Computed values

Calculations on MgSrF₄ (space group P2₁/c, #14) with r2SCAN yield a band gap pressure coefficient of 78.3 meV/GPa, a calculated slope of Eg versus the natural logarithm of volume of -5.35 eV, a calculated volume deformation potential of the minimum direct band gap of -5.35 eV and a modulus of hydrostatic compression of 68.3 GPa. Calculations on Ag₂BaTe₂ (space group P3̄m1, #164) with r²SCAN+rVV10 yield a band gap pressure coefficient of 50.3 meV/GPa, a calculated slope of Eg versus the natural logarithm of volume of -2.21 eV, a calculated volume deformation potential of the minimum direct band gap of -2.21 eV and a modulus of hydrostatic compression of 44.0 GPa. With r2SCAN, we obtain for Mg2MnGaN4 (space group Pmn21) a band gap pressure coefficient of 11.5 meV/GPa, a calculated slope of Eg versus the natural logarithm of volume of -1.80 eV, a calculated volume deformation potential of the minimum direct band gap of -0.97 eV, a slope of ln(magnetic moment) vs. ln(volume) of 0.37 and a modulus of hydrostatic compression of 156 GPa. Calculations on BaRe2O8·H2O (space group P-1) with r2SCAN yield a band gap pressure coefficient of -73.9 meV/GPa, a calculated slope of Eg versus the natural logarithm of volume of 1.81 eV and a modulus of hydrostatic compression of 24.5 GPa. Calculations on KLaSiC₄N₈ (space group P2₁2₁2, #18) with r2SCAN yield a band gap pressure coefficient of 90.5 meV/GPa, a calculated slope of Eg versus the natural logarithm of volume of -3.20 eV and a modulus of hydrostatic compression of 35.3 GPa. Calculations on AgV₂P₄O₁₄ (space group P1̄, #2) with r²SCAN+U yield a band gap pressure coefficient of -15.9 meV/GPa, a calculated slope of Eg versus the natural logarithm of volume of 1.13 eV, a calculated volume deformation potential of the minimum direct band gap of 1.13 eV, a slope of ln(magnetic moment) vs. ln(volume) of 0.12 and a modulus of hydrostatic compression of 71.2 GPa. Calculations on Cr₃K₂Cl₂F₆ (space group P2₁/c, #14) with r²SCAN+U yield a band gap pressure coefficient of 22.5 meV/GPa, a calculated slope of Eg versus the natural logarithm of volume of -0.85 eV, a calculated volume deformation potential of the minimum direct band gap of -0.87 eV, a slope of ln(magnetic moment) vs. ln(volume) of 0.07 and a modulus of hydrostatic compression of 37.7 GPa. With r2SCAN, we obtain for VBaN₂ (space group Cmce, #64) a band gap pressure coefficient of 12.9 meV/GPa, a calculated slope of Eg versus the natural logarithm of volume of -1.20 eV, a calculated volume deformation potential of the minimum direct band gap of 0.93 eV and a modulus of hydrostatic compression of 92.9 GPa. With r²SCAN+rVV10, we obtain for MoW₃Se₄S₄ (space group P3m1, #156) a band gap pressure coefficient of -19.6 meV/GPa, a calculated slope of Eg versus the natural logarithm of volume of 0.79 eV, a calculated volume deformation potential of the minimum direct band gap of -1.70 eV and a modulus of hydrostatic compression of 40.2 GPa. Calculations on SrAl₂P₂O₈F₂ (space group P2₁2₁2₁, #19) with r2SCAN yield a band gap pressure coefficient of 52.5 meV/GPa, a calculated slope of Eg versus the natural logarithm of volume of -6.07 eV, a calculated volume deformation potential of the minimum direct band gap of -6.19 eV and a modulus of hydrostatic compression of 116 GPa. With r²SCAN+U+rVV10, we obtain for C₃H₄FeO₅ (space group Pc, #7) a band gap pressure coefficient of -65.1 meV/GPa, a calculated slope of Eg versus the natural logarithm of volume of 1.52 eV, a calculated volume deformation potential of the minimum direct band gap of 1.52 eV, a slope of ln(magnetic moment) vs. ln(volume) of 0.00 and a modulus of hydrostatic compression of 23.3 GPa. With r²SCAN+U, we obtain for Cr2V4O13 (space group P21/c) a band gap pressure coefficient of -31.8 meV/GPa, a calculated slope of Eg versus the natural logarithm of volume of 1.25 eV, a calculated volume deformation potential of the minimum direct band gap of 1.40 eV, a slope of ln(magnetic moment) vs. ln(volume) of 0.04 and a modulus of hydrostatic compression of 39.5 GPa. Calculations on LaYCu2O2S2 (space group P4mm) with r2SCAN yield a band gap pressure coefficient of 48.2 meV/GPa, a calculated slope of Eg versus the natural logarithm of volume of -4.45 eV, a calculated volume deformation potential of the minimum direct band gap of -4.45 eV and a modulus of hydrostatic compression of 92.5 GPa. Calculations on AuBiO₂ (space group C2/m, #12) with r2SCAN yield a band gap pressure coefficient of -29.2 meV/GPa, a calculated slope of Eg versus the natural logarithm of volume of 1.62 eV, a calculated volume deformation potential of the minimum direct band gap of 1.76 eV and a modulus of hydrostatic compression of 55.6 GPa. Calculations on MnBi₂YO₆ (space group P1, #1) with r²SCAN+U yield a band gap pressure coefficient of -59.5 meV/GPa, a calculated slope of Eg versus the natural logarithm of volume of 3.69 eV, a calculated volume deformation potential of the minimum direct band gap of 3.31 eV, a slope of ln(magnetic moment) vs. ln(volume) of 0.10 and a modulus of hydrostatic compression of 61.9 GPa. Calculations on NbSrF₆ (space group C2, #5) with r2SCAN yield a band gap pressure coefficient of 61.4 meV/GPa, a calculated slope of Eg versus the natural logarithm of volume of -0.68 eV, a calculated volume deformation potential of the minimum direct band gap of -0.74 eV, a slope of ln(magnetic moment) vs. ln(volume) of 0.06 and a modulus of hydrostatic compression of 11.1 GPa.